DFT results

According to r2SCAN, Zr2TaC3 (I4/mmm) has a relative width of the superconducting gap distribution on the Fermi surface (r2SCAN functional) of 201 %, a ξ<sub>clean</sub> (r²SCAN) of 316 nm, a λ<sub>L</sub> (clean limit, r2SCAN) of 45 nm, a λ⟨ω²⟩ (r2SCAN) of 1041 meV² and a r2SCAN logarithmically averaged phonon energy ħω_log of 28.2 meV.
At the r2SCAN level, fcc Zr shows a relative width of the superconducting gap distribution on the Fermi surface (r2SCAN functional) of 16 %, a ξ<sub>clean</sub> (r²SCAN) of 22 nm, a λ<sub>L</sub> (clean limit, r2SCAN) of 46 nm, a λ⟨ω²⟩ of 231.5 meV² and a r2SCAN logarithmically averaged phonon energy ħω_log of 11.8 meV.
At the r2SCAN level, YPd<sub>3</sub>S<sub>4</sub> (Pm-3n) shows a relative width of the superconducting gap distribution on the Fermi surface (r2SCAN functional) of 39 %, a ξ<sub>clean</sub> (r²SCAN) of 105 nm, a λ<sub>L</sub> (clean limit, r2SCAN) of 98 nm, a λ⟨ω²⟩ (r2SCAN) of 242 meV² and an ω<sub>log</sub> of 13.2 meV.
According to r2SCAN, TbNiGa (Pnma) has a relative width of the superconducting gap distribution on the Fermi surface (r2SCAN functional) of 45 %, a ξ<sub>clean</sub> (r²SCAN) of 237 nm, a λ<sub>L</sub> (clean limit, r2SCAN) of 72 nm, a λ⟨ω²⟩ (r2SCAN) of 95 meV² and an ω<sub>log</sub> of 9.6 meV.
At the r2SCAN level, Heusler Ni<sub>2</sub>TaAl shows a relative width of the superconducting gap distribution on the Fermi surface (r2SCAN functional) of 36 %, a ξ<sub>clean</sub> (r²SCAN) of 71 nm, a λ<sub>L</sub> (clean limit, r2SCAN) of 64 nm, a λ⟨ω²⟩ of 124.8 meV² and a r2SCAN logarithmically averaged phonon energy ħω_log of 8.6 meV.
According to r2SCAN, BaCaCd4 (P6/mmm) has a relative width of the superconducting gap distribution on the Fermi surface (r2SCAN functional) of 69 %, a ξ<sub>clean</sub> (r²SCAN) of 245 nm, a λ<sub>L</sub> (clean limit, r2SCAN) of 69 nm, a λ⟨ω²⟩ of 54 meV² and a r2SCAN logarithmically averaged phonon energy ħω_log of 7.0 meV.